reaction Ti(Cp)* + H* → Ti* + CpH* on Si-terminated C54-TiSi2(111) | harmonic transition-state theory on optB88-vdW//rev-vdW-DF2 (remark: the same calculation in rev-vdW-DF2 missed its lab check on barriers; only an estimate, as no saddle converged) | base-10 logarithm of the per-site forward rate constant in s⁻¹ at 200 °C and unit coverages: -13.7 | base-10 logarithm of the per-site forward rate constant in s⁻¹ at 300 °C and unit coverages: -8.9 | base-10 logarithm of the per-site forward rate constant in s⁻¹ at 400 °C and unit coverages: -5.5 | base-10 logarithm of the per-site reverse rate constant in s⁻¹ at 300 °C and unit coverages: 10.9
Si dangling bond (backed by three Si) with added OH near the interface of HfO2 on Si(001), 0.7 Å deep in Si, interface 2, bottom Si(001)/HfO₂ interface | r²SCAN (remark: one site in one model; the site was built around H, so may be tight; a lower structure may be missing; the passivant also bonds to other atoms; a nearby site is lower; a lower state of another sort isn't counted; not checked against measurements) | passivation reaction energy (negative if exothermic) exchanging atoms with O2 molecules and H2 molecules (Fermi level at mid-gap of Si): -4.63 eV | reaction energy for passivation by H₂O with release of 1/2 H₂ (E_F at Si mid-gap, negative = exothermic): -2.15 eV
TiF₄(ads) + AlH₂(ads) → AlH₂F(ads) + TiF₃(ads) on Al-terminated γ-TiAl(110) | RPBE//rev-vdW-DF2 (remark: this method puts whole depositions too far uphill; a bond is so stretched that an adsorbate may be little more than its pieces; may include the slab's own magnetism) | reaction energy relative to isolated adsorbed species, without coadsorbate interactions: 0.32 eV
gas-phase reaction IrCl(cod) → IrCl + cod, cod: 1,5-cyclooctadiene | a collision-limit estimate on r2SCAN-D4//PBE0-D3(BJ) (remark: not checked against measurements; spin-orbit coupling is treated only roughly) | log10 of an upper bound on the high-pressure rate constant in s⁻¹ at 200 °C: -29.3 | log10 of an upper bound on the high-pressure rate constant in s⁻¹ at 300 °C: -20.8 | log10 of an upper bound on the high-pressure rate constant in s⁻¹ at 400 °C: -14.8